Calculated properties

1. Ne63F (space group Fm-3m): rev-vdW-DF2 density 1.53 g/cm³, energy above competing phases 22 meV/atom, states at Fermi level 0.24 per eV per atom
2. Al2CuLiTe4 (space group I-4): optB86b-vdW density 4.62 g/cm³, energy above competing phases 8 meV/atom
3. GaSnS3 (space group P-31m): r²SCAN+rVV10 density 4.20 g/cm³, energy above competing phases 278 meV/atom, cohesive energy 3.55 eV/atom
4. K2Zn(NH2)4 (space group P21/c): r²SCAN density 2.13 g/cm³, energy above competing phases -18 meV/atom, cohesive energy 3.14 eV/atom; vs measured: K2Zn(NH2)4 (P-1): density 1.98 g/cm³ (single crystal, measured density)
5. Al24Hf16C33 (space group P3m1), ISPIN = 1: r²SCAN density 7.61 g/cm³, cohesive energy 6.53 eV/atom, states at Fermi level 0.116 per eV per atom
6. InZn2PN4 (space group Pmn2_1): r²SCAN density 6.00 g/cm³, energy above competing phases -23 meV/atom, cohesive energy 3.94 eV/atom
7. Bi3TlCs4 (space group Pmm2): r²SCAN+rVV10 density 5.65 g/cm³, energy above competing phases 40 meV/atom, cohesive energy 2.10 eV/atom, states at Fermi level 0.22 per eV per atom
8. V2Mo2O11 (space group R-3m): r²SCAN+U density 3.70 g/cm³, energy above competing phases 108 meV/atom
9. TaY3N4 (space group Cmmm): r²SCAN density 7.90 g/cm³, energy above competing phases 67 meV/atom, cohesive energy 6.68 eV/atom, states at Fermi level 0.21 per eV per atom
10. Ga3Y2Si (space group Pmm2): r²SCAN density 5.69 g/cm³, energy above competing phases -5 meV/atom, cohesive energy 4.33 eV/atom, states at Fermi level 0.30 per eV per atom
11. Heusler InCu2Lu, ISPIN = 1: r²SCAN density 10.12 g/cm³, cohesive energy 3.98 eV/atom, states at Fermi level 0.326 per eV per atom
12. In31PtSb32 (space group P-43m): r²SCAN+rVV10 density 5.78 g/cm³, energy above competing phases 34 meV/atom, cohesive energy 2.96 eV/atom, states at Fermi level 0.20 per eV per atom
13. V2MnO4 (space group I4_1/amd): r²SCAN density 4.86 g/cm³, energy above competing phases 13 meV/atom, cohesive energy 5.89 eV/atom; vs measured: V2MnO4 (cubic spinel, Fd-3m): density 4.76 g/cm³ (pycnometry)
14. ZrY2O5 (space group Cmc2_1): r²SCAN density 4.63 g/cm³, energy above competing phases 49 meV/atom, cohesive energy 7.30 eV/atom
15. LaSc2O4 (space group Cmcm): r²SCAN density 5.46 g/cm³, energy above competing phases 71 meV/atom, cohesive energy 6.93 eV/atom, states at Fermi level 0.20 per eV per atom
16. GaFeMgO4 (space group P4_122): r²SCAN+U density 4.90 g/cm³, energy above competing phases 9 meV/atom